Formula	Space group	Functional	Calculated difference between the minimum direct gap and the fundamental gap with the optimally tuned hybrid functional [eV]
InGaS3	Cmc21	an optimally tuned hybrid (PBE-based, with a spin-orbit correction)	0.15
Ba3Ti2O7	Fmm2	an optimally tuned hybrid (PBE-based, with a spin-orbit correction)	0.12